* AsNdPd in P63/mmc: DFT (r2SCAN) unscreened free-carrier plasma energy ħω_p 2.00 eV, lowest of the three principal unscreened plasma energies 1.27 eV, lowest-energy plasmon 13.67 eV, fraction of incident sunlight absorbed by an opaque specimen 53 %, fraction of daylight transmitted by a 10-nm-thick film 28 %, width of the energy range where the principal components of Re ε differ in sign 0.00 eV